crystal & symmetry & case & theory & remark & result \\
\hline
CaPtH4 & - & (001) film, about 10 Å thick (on the ordered crystal's own axes) & HSE06 hybrid DFT & - & calculated band gap 2.46 eV \\
Li2SnI4 & P-1 & neutral I vacancy (5-fold site), 35-atom cell & HSE06 hybrid DFT & - & calculated gap between filled and empty levels 0.861 eV; net spin moment of the cell 1 μB; largest spin moment on one atom 0.253 μB \\
CaNiSi2 & C2/c, monoclinic & As at the Si position (4-fold site), 1 out of 16 & DFT-LDA & doubtful: it includes the strain energy of another functional's geometry & substitution energy 0.02 eV \\
Co5Pt3Ni6 & P3m1, trigonal & Al at the Ni position (site 5 of 6), 16.7% Al doping & r2SCAN meta-GGA & - & density of states within about 0.4 eV of the Fermi level 0.937 states/eV per atom; spin polarisation near the Fermi level -65.49 %; net spin moment of the cell 13.38 μB; largest spin moment on one atom 2.079 μB \\
(010)-oriented NiAgIn2 surface & Imm2, orthorhombic & thickness t = 4.3 Å & DFT (PBEsol) & doubtful: the cells may differ in a second way, such as a distortion that only some of them made, so their differences needn't come from the stated change & density of states within about 0.2 eV of the Fermi level 0.667 states/eV per atom \\
low-pressure Mg3BN3 & - & Cr at the B position, 1 out of 8 & r2SCAN meta-GGA & doubtful & substitution energy 4.04 eV \\
Cr2GaC MAX phase & P6_3/mmc, hexagonal & Pb at the Ga position, 12.5% Pb doping & HISS & - & density of states within about 0.4 eV of the Fermi level 0.211 states/eV per atom; spin polarisation near the Fermi level 46.17 %; largest spin moment on one atom 3.036 μB \\
(100)-oriented ordered Ga0.4Al0.6P surface & C2, monoclinic & thickness t = 17.3 Å & DFT (PBEsol) & - & surface energy 1.53 J/m2 \\